Calculated properties

crystal	space group	system	theory	remark	result
regular Si atom (as a self-trapping site) near the interface of SiO2 on the polar faces of 4H-SiC (model 3)	-	amorphous SiO2 on 4H-SiC(000-1) (C face), interface no. 2, 1.9 Å from the interface into the SiO2, site with 4 O nearest neighbours	TASK	one site in one model; shallow levels aren't counted	charge state of lowest formation energy for EF from Ev to Ec of 4H-SiC 0.00 e
near-interface hydrogen interstitial in a-HfO2/ML-WS2	-	0.4 Å into monolayer WS2 from interface 2, bonded to 1 O in charge state +1 and to 1 Hf in charge state -1	TASK	one site in one model; one charge is only metastable; the same calculation in HSE06 missed its lab check	+1/0 transition energy above the valence-band top of single-layer WS2 4.07 eV; +1/-1 transition energy above the valence-band top of single-layer WS2 2.76 eV
gaseous TiCl2(NH2)	-	name: amidodichlorotitanium	binary-encounter-Bethe (BEB) theory on Hartree-Fock orbitals with an ωB97M-V threshold	not checked against measurements	electron-impact ionisation rate coefficient for Maxwellian electrons at kT = 2 eV 2.4e-16 m³/s
Ru(0001), with a quarter layer of O in hcp hollows (2×2)	-	band of the rock of CH3 bonded to N (mixed with the antisymmetric N-C stretch of CH3 bonded to N; the 2nd highest in wavenumber of 3 such; 2 modes per cell) at the reacting site after the step SiMe3(NMe2) → SiMe3* + NMe2*, 1.0 nm² cell	r²SCAN+rVV10	the product may have lower forms	fraction of the band's vibrational character from the assigned motion 65 %
Hf	P63/mmc	Zr migration by the vacancy mechanism, on Hf's site, paired with a vacancy of Hf	r²SCAN	not checked against measurements	3D migration barrier 1.08 eV; highest transition-state energy among the impurity hops, referenced to the ground-state impurity–vacancy complex 0.83 eV; solute–vacancy binding enthalpy at 0 K (positive when the pair is bound) 0.05 eV
SiO2(101) surface (α-cristobalite) bearing 4.9 OH/nm² as single silanols	-	reaction O-V(NMe2)3* + H2O + H2O → O-V(NMe2)2(OH)* + HNMe2 + H2O (co-reactant's ligand exchange; following O-H* + V(NMe2)4 → O-V(NMe2)3* + HNMe2; the grafted V is bonded to one O of the surface), 1.63 nm² slab cell	transition-state theory on ωB97M-V//r²SCAN+rVV10 with a CCSD(T) cluster correction	r2SCAN+rVV10 missed its lab check on barriers; the products lie above the transition state; the reference surface isn't in its lowest form; the reference surface relaxed to a lower form	log10 of the rate coefficient in s⁻¹ for crossing the barrier out of the adsorbed state at 100 °C 5.5; log10 of the rate coefficient in s⁻¹ for crossing the barrier out of the adsorbed state at 200 °C 6.3; log10 of the rate coefficient in s⁻¹ for crossing the barrier out of the adsorbed state at 300 °C 6.9; log10 of the rate coefficient in s⁻¹ for crossing the barrier out of the adsorbed state at 400 °C 7.2
α-In2Se3-type monolayer of AlInSSe2 with Se-Al-S-In-Se stacking from the bottom	-	whole-cell coherent switching with frozen lattice, polar form: 4-fold metal down	r²SCAN+rVV10	not checked against measurements	switching barrier, polar → reversed form 418.63 meV per 5-atom cell; switching barrier, reversed → polar form 52.37 meV per 5-atom cell
breaking of the W-O bond in a cluster model of WO3, WO2(OH)-OWO2OH, on reaction with H3PO4 in the aqueous phase	-	extra explicit waters: 6, etchant: 1 M, path: new group binds to the metal first	ωB97M-V/SMD//B3LYP-D4	this method missed its lab check; the vibrations don't confirm a saddle; includes the metal's uptake of water; the metal may hold too few waters; forms with a further bridge, which can be much lower, were left out	free energy of the second transition state (W–O bond breaking) relative to the isolated reactants at 25 °C -22.0 kJ mol⁻¹
dissociation of adsorbed Al(C2H5)Cl2 into adsorbed AlCl2 and C2H5 on the Al-terminated Ni2Al3(10-11) surface	-	-	rev-vdW-DF2	this method missed its lab check	activation energy from the adsorbed reactant 0.86 eV; transition-state energy referenced to the vapour-phase reactant -1.55 eV
non-crystalline Ga-Zn oxide of metal composition Ga:Zn = 1:2	-	O atom (bonded to 1 Ga and 2 Zn; to 1 Ga and 3 Zn without the defect; 3.39 Å from the defect) at an O vacancy with one H 3.9 Å away (charge -1; as H on metal; the missing O was bonded to 1 Ga and 3 Zn; the metals nearest to the vacant site are Zn at 1.5 Å, Zn at 1.6 Å, Zn at 1.8 Å, Zn at 2.0 Å and Zn at 3.3 Å)	LAK on r²SCAN geometries	such values missed their lab check; a learned potential made the glass; metals trap two of the electrons, and in HSE06 such forms are almost never as stable as charge +1	electric quadrupole coupling constant C_Q of the O-17 nucleus 4.60 MHz
trigonal Ta2N	P-3m1	ruthenium atoms randomly occupying tantalum lattice sites, Ta-site fraction 18%, overall site fraction 12.1/100, no phonons, direction-averaged	LDA + Kubo-Greenwood on PBEsol geometries	-	residual resistivity ρ0 148 micro-ohm cm; specific residual resistivity of the defects ρ0/c 12 μΩ cm per % of sites
zinc-blende SiGe	F-43m	Co_{Si} center, an ordered alloy, charge 0, spin 1/2, about C3v symmetry, nucleus: Ge with 4 Si at 2.39 to 2.40 Å, 6.05 Å from the atom with the most spin, mean of 3 alike	DD-PBE0 on HSE06 geometries	may be spin-contaminated	integrated spin magnetization in the atom's Voronoi volume 0.013 electrons
cubic OsAl	Pm-3m	platinum diffusion via vacancies, at an Al lattice site with a paired Al vacancy, rich limits bounded by the pure elements or by spontaneously forming vacancies, no competing compounds included	r²SCAN	this method missed its lab check; a lower, disordered structure isn't counted; an upper bound; diffusion in real samples may be far faster	activation energy of diffusion with equilibrium vacancies, Os-rich 5.88 eV; activation energy of diffusion with equilibrium vacancies, Al-rich 6.77 eV
amorphous Ga-Zn oxide (Ga:Zn = 2:1)	-	O atom (of a hydroxyl; neighbours Ga at 1.88 Å (which has 5 O), Zn at 2.01 Å (3 O); H at 0.969 Å; 0.97 Å from the defect) at interstitial H (charge -1; as a hydroxyl; nearest metals Ga at 2.4 Å, Zn at 2.5 Å, Zn at 3.1 Å, Ga at 3.1 Å and Zn at 3.2 Å)	HSE06 ΔSCF on r²SCAN geometries	a learned potential made the glass; it may ionize in a larger cell; metals trap two of the electrons; without the cell's charged background, about 0.2 eV higher per unit of positive charge	O 1s XPS binding energy shift vs. the mean over O atoms in the defect-free film 0.56 eV
rutile SnO2	-	In_{Sn}–Ga_{Sn} complex, charge -1, spin 1/2, about Cs symmetry, nucleus: Sn with 6 O at 2.05 to 2.09 Å, 3.61 Å from the atom with the most spin	PBEsol on HSE06 geometries	the isotropic part lacks core polarization	isotropic ¹¹⁹Sn hyperfine coupling constant A_iso 38.9 MHz; anisotropic ¹¹⁹Sn hyperfine coupling constant b (A∥ = a + 2b) -0.29 MHz
luzonite-type Ga3AlAs4	-	P_{As} center, ordered alloy	DD-RSH-CAM	-	only stable charge state q 0.00 e
gaseous CrO2(OH)(OiPr)	-	name: hydroxo(isopropoxo)dioxochromium	B2GP-PLYP-D3(BJ)//ωB97X-D3(BJ)	not checked against measurements; the double hybrid and the other functionals disagree	EA (vertical) 0.46 eV
N diffusion along the coincidence interface of Cu(111) with Ru(0001)	-	matched at 13:12 surface cells, rotated by 16.1°, Ru strained by -2.7% and -2.7%	PBEsol	the same calculation in r2SCAN missed its lab check; an idealized interface	N interstitial migration barrier along [-101] 1.24 eV; N interstitial migration barrier along [1-21] 1.24 eV
hydroxylated anatase TiO2(001), with 4.7 terminal OH per nm²	-	surface Ti atom (bonded to 6 O; 1.5 Å below the adsorbate-free surface's top heavy atom) beside intact adsorbed SiH2Cl2, coverage 0.78 per nm²	r²SCAN ΔSCF on r²SCAN+rVV10 geometries	its lab check passed, but had no case like this; the real surface's full reconstruction is left out; partly dissociated, with a bond stretched by over 18%; its calibration, in a metal, may not carry over; less sure for a transition metal in a compound	binding energy Eb of the titanium 2p3/2 level with respect to the vacuum level of the surface without adsorbates (calibrated to one measured line) 463.35 eV
on-surface decomposition of Mo(N(CH3)2)4* to Mo(N(CH3)2)3* and N(CH3)2* on Mo(321) with an O coverage of 10.8 per nm²	-	simulation cell of 1.67 nm² in the surface plane	RPBE//rev-vdW-DF2	the barrier may be far too high, as the path may not begin at the reactant's lowest pose; the layer rearranges into a higher form than its reference, and a lower one may exist	transition-state energy referenced to the vapour-phase reactant 0.84 eV
wurtzite AlN	P63mc	Cr_{Al} center, charge -1, spin 2, about C3v symmetry, nucleus: N with 3 Al at 1.83 to 1.85 Å and 1 Cr at 2.07 Å, 2.07 Å from the atom with the most spin, mean of 3 alike	PBEsol on HSE06 geometries	-	¹⁴N isotropic hyperfine coupling constant -0.68 MHz; axial part b of the ¹⁴N hyperfine interaction (A∥ = a_iso + 2b) -0.42 MHz; ¹⁴N nuclear quadrupole coupling constant 0.43 MHz; integrated spin magnetization in the atom's Voronoi volume 0.072 electrons
amorphous InGaZnO4 (cooled at 3 K/ps)	-	Ga atom (bonded to 4 O; 3.98 Å from the defect) at interstitial H (charge -1; as a hydroxyl; nearest metals Zn at 2.5 Å, In at 2.6 Å, In at 2.7 Å, In at 2.7 Å and In at 2.7 Å)	r²SCAN	not checked against measurements; a learned potential made the glass; metals trap two of the electrons, and in HSE06 such forms are almost never as stable as charge +1; includes a lasting rearrangement of the glass; without the cell's charged background, about 0.2 eV higher per unit of positive charge; with the core hole its sign may differ	initial-state Ga 1s core-level binding energy shift relative to the Ga average in the defect-free film -0.06 eV; initial-state contribution to the Ga 1s binding energy shift, referenced to the same atom with no defect present -0.06 eV
Ir(111), with a quarter layer of O in fcc hollows (2×2)	-	C atom (bonded to 2 H and 2 C; one of 5 alike) of intact adsorbed (1,5-cyclooctadiene)(ethylcyclopentadienyl)iridium, coverage 0.98 per nm²	RPBE ΔSCF on r²SCAN+rVV10 geometries	its lab check passed, but had no case like this; the hole is probably overscreened in this small cell; a charge-transfer final state, so the main line may lie higher	C 1s binding energy (referenced to the Fermi level, calibrated to one measured line) 285.47 eV
single Ti adatom on θ-TaN(0001), with a full layer of NH in the places of the next N	-	-	rev-vdW-DF2	it has partly or wholly broken a bond of the surface; an idealized termination	shortest distance to an H atom at the most stable adsorption site 1.80 Å; vertical adatom height in the most favourable adsorption site, referenced to the clean surface's outermost atom 0.06 Å; Bader charge in the ground-state adsorption site 1.78 e; abs(μ_spin) on the adatom (Hirshfeld, lowest site) 0.00 μ_B
Cu2O	Pn-3m	Zn on Cu's site next to Zn on Cu's site, charge 0, atom: O with 3 Cu at 1.82 to 1.89 Å and 1 Zn at 1.96 Å, 2.0 Å from the defect	r²SCAN ΔSCF	such values missed their lab check	initial-state contribution to the O 1s core-level shift relative to the perfect crystal -0.31 eV
cubic Mo3Al	Pm-3n	lithium diffusion via vacancies, occupying the Mo lattice site, associated with a missing Mo atom	PBEsol on r²SCAN geometries	not checked against measurements; an upper bound; activation energies built on it missed their lab check	energy barrier for migration parallel to [010] 3.41 eV; Em (3D), upper bound 3.62 eV; highest transition-state energy among the impurity hops, referenced to the ground-state impurity–vacancy complex 1.77 eV
non-crystalline Ga-Zn oxide of metal composition Ga:Zn = 1:1	-	O atom (bonded to 3 Ga; 3.54 Å from the defect) at an O vacancy (charge +2; the missing O was bonded to 2 Ga and 1 Zn; nearest metals Ga at 1.8 Å, Zn at 2.5 Å, Ga at 2.6 Å, Ga at 2.7 Å and Ga at 3.4 Å)	r²SCAN	such values missed their lab check; a learned potential made the glass; includes a lasting rearrangement of the glass	electric quadrupole coupling constant C_Q of the O-17 nucleus 5.15 MHz; quadrupolar asymmetry 0.43
non-crystalline In-Ga oxide of metal composition In:Ga = 1:5	-	Ga atom (bonded to 5 O; 3.46 Å from the defect) at an O vacancy holding one H (charge -1; as H on metal; the missing O was bonded to 1 In and 2 Ga; nearest metals Ga at 1.6 Å, Ga at 2.0 Å, In at 2.2 Å, Ga at 3.3 Å and Ga at 3.3 Å)	LAK on r²SCAN geometries	such values missed their lab check; a learned potential made the glass; metals trap two of the electrons, and in HSE06 such forms are almost never as stable as charge +1	NQCC C_Q for Ga-71 -12.8 MHz
non-crystalline In-Ga oxide of metal composition In:Ga = 3:1	-	O atom (bonded to 4 In at 2.09 to 2.56 Å), defect-free, melt-quenched sample 6	LAK on r²SCAN geometries	such values missed their lab check; a learned potential made the glass; the sign means little, as η is near 1	electric quadrupole coupling constant C_Q of the O-17 nucleus -2.15 MHz
amorphous Ga-Zn oxide (Ga:Zn = 5:1)	-	O atom (neighbours Ga at 1.86 Å (which has 4 O), Ga at 1.86 Å (4 O), Ga at 1.95 Å (5 O)), defect-free, quenched sample 4, rearranged to a lower form, 1 eV broadening, energy scale calibrated to ZnO's measured peak	LAK with a full core hole on r²SCAN geometries	such values missed their lab check; a learned potential made the glass	position of the 5th of 5 absorption peaks at the O K edge 545.7 eV
2H-MoTe2 (P63/mmc) with Ta on 2% of the Mo sites (2.6×10²⁰ cm⁻³)	-	bulk layered crystal, periodic array of neutral dopants, at the undoped r2SCAN+rVV10 lattice, no spin-orbit coupling	TASK on r²SCAN+rVV10 geometries	not checked against measurements	no. of itinerant holes per dopant atom 1
non-crystalline In-Ga oxide of metal composition In:Ga = 2:1	-	In atom (bonded to 5 O; 3.74 Å from the defect) (the higher in coupling of 2 such) at an O vacancy holding two H (charge 0; as two H on metals; the missing O was bonded to 2 In and 1 Ga; nearest metals Ga at 1.9 Å, In at 2.0 Å, In at 2.1 Å, In at 3.4 Å and In at 3.8 Å)	LAK on r²SCAN geometries	such values missed their lab check, which had only other elements; a learned potential made the glass; the structure isn't a minimum in HSE06; includes a lasting rearrangement of the glass; the sign means little, as η is near 1	¹¹⁵In C_Q 352 MHz